When VFe2S4 (Cm) is calculated with PBEsol+DMFT (remark: doubtful: the result may owe much to the strain of another method's geometry), the largest lasting moment of a d shell in the paramagnet is 0.443 μB, the largest instantaneous moment of a d shell is 1.871 μB and the mass enhancement of the quasiparticles is 1.566. We ran r2SCAN-L on intermetallic NiAg2Cu5 (Pmmm) (remark: doubtful: it includes the strain energy of another functional's geometry) and found that its formation energy is 0.1 eV per atom.